Q: What does r2SCAN, against HSE06's band edges give for a substitutional N impurity at the O site in monoclinic Sr₅Ga₆O₁₄ (strontium gallium oxide) [P2₁/c, No. 14]?
A: The classical capture barrier is 0.48 eV and the acceptor-related photoluminescence band maximum ħω_max is 1.46 eV.